| Formula | Symmetry | Case | Method | Remark | Result |
|---|---|---|---|---|---|
| ordered Cs$_{0.5}$Rb$_{0.5}$F | Pnma | (210) facet | r2SCAN | - | surface formation energy 0.3 J/m^2 |
| Li$_{3}$Hf$_{9}$Ni$_{3}$Pd$_{5}$PtAl$_{3}$Sn$_{6}$ | Cm | - | r2SCAN | - | G 73 GPa; E 186 GPa |
| Nb2Al2C | P63/mmc | - | r2SCAN | - | average volume per atom 16 Å³ per atom |
| LaNiO$_{3}$ | R$\bar{3}$ | - | r2SCAN | - | area-weighted mean surface energy from the Wulff construction 1.20 J/m^2; fraction of the Wulff shape covered by the predominant {hkl} family 39 %; Wulff shape flatness 1; elongation of the equilibrium morphology 1.19; equilibrium morphology sphericity 0.95; formation energy of a 5 nm nanoparticle -2.330 eV atom⁻¹ |
| RbMgBO$_{3}$ | P2$_{1}$/c | - | r2SCAN+U, scaled to measurement | - | r²SCAN+U emission energy E$_{em}$ of Mn²⁺ 1.66 eV |
| GaAlS3 | P31c | - | r2SCAN+rVV10 | - | formation energy with respect to competing phases 18 meV atom⁻¹; atomization energy per atom 4.22 eV atom⁻¹ |
| ErRh3Ge2(1 0 1) | Imma | - | r2SCAN | - | surface formation energy 1.5 J/m^2 |
| AgSc$_{15}$O$_{16}$(SeO$_{3}$)$_{8}$ | P1 | - | r2SCAN | - | average volume per atom 14 Å³ per atom |
| Ti$_{4}$C$_{3}$N | Pm$\bar{3}$m | wavelength: 633, thickness: 10 | r2SCAN, for the best-conducting or the mean polarisation | above a zero of ε1 at 1.25 eV that is too damped to count | energy of the first plasmon for the polarisation of highest conductivity or averaged over polarisations 12.13 eV |
| NaScZr$_{2}$N$_{4}$ | R$\bar{3}$m | - | HSE06 | - | computed energy band gap 2.3 eV |
| TaInSi | P4/nmm | - | r2SCAN | - | ΔH$_{f}$ 0.0 eV atom⁻¹ |
| Cu3GeS4 | I-42m | slab: large | RPBE | −0.28 eV and +0.02 eV on other faces | RPBE adsorption energy difference (COOH minus HCOO) 0.07 eV |
| Mg15Ti16RuO48 | R3 | - | r2SCAN | - | bulk modulus K 179 GPa |
| Zr3N4 | Pnma | (100) surface | r2SCAN | - | r2SCAN E$_{ads}$(CH$_{4}$, molecular) -0.20 eV |
| Sc$_{3}$ReC$_{4}$ | Immm | - | r2SCAN | - | ΔH$_{f}$ -0.5 eV atom⁻¹ |
| Li$_{2}$MgNb$_{4}$O$_{8}$ | P2/m | - | r2SCAN | - | G 116 GPa; E 283 GPa |
| CaYGaGeO$_{6}$ | I4$_{1}$/a | - | r2SCAN+rVV10 | - | total magnetic moment per atom 0.0 μB/atom |
| Ga$_{15}$PbSnSb$_{15}$ | R3m | - | r2SCAN+rVV10 | - | average volume per atom 29 Å³ per atom |
| MoOsB$_{2}$ | Imm2 | - | PBEsol | - | bulk modulus K 332 GPa |
| Ca$_{3}$MgS$_{4}$ | Cmmm | - | r2SCAN | - | ΔH$_{f}$ -2.2 eV atom⁻¹ |
| Ga$_{3}$O$_{4}$F | Pnnm | - | r2SCAN | - | total magnetic moment per atom 0.0 μB/atom |
| V$_{3}$Te$_{3}$I | P3m1 | - | HSE06 | - | computed lowest direct bandgap 1.21 eV |
| KSc3O5 | C2/m | - | r2SCAN+rVV10 | - | average volume per atom 14 Å³ per atom |
| Tl9GaTi3O12 | Pm | - | the study of doping limits (r2SCAN, against HSE06's band edges) | - | n-type doping limit below the conduction band minimum 0.88 eV |
| Hf$_{2}$Ni$_{3}$Pd$_{3}$ | P3m1 | - | r2SCAN | - | average volume per atom 14 Å³ per atom |
| Mg$_{2}$OS | Pmmn | (001) facet | r2SCAN | - | valence band maximum below the vacuum level 5.5 eV |
| PbLaMgTaO6 | R3 | - | HSE06 | - | computed lowest direct bandgap 4.74 eV; computed band gap with SOC 4.43 eV |
| LuNi$_{4}$In | F$\bar{4}$3m | (100) facet | r2SCAN | on (100), with the saddle 0.40 eV below the gas | dissociative adsorption barrier of gas-phase NH$_{3}$ (r2SCAN) 0.00 eV |
| Ti$_{3}$V$_{5}$Co$_{8}$Cu$_{3}$Si$_{8}$ | Pmm2 | (010) facet, non-spin-polarized | r2SCAN | may be polar | surface formation energy 2.5 J/m^2 |
| Ba3B2Te6 | R-3c | (0001) surface | r2SCAN | - | valence band maximum below the vacuum level 5.0 eV |
| Li$_{2}$BiSbO$_{6}$ | Pnn2 | - | r2SCAN | - | G 55 GPa; E 140 GPa |
| CaRh2Si2 | I4/mmm | - | r2SCAN | - | ΔH$_{f}$ -1.0 eV atom⁻¹ |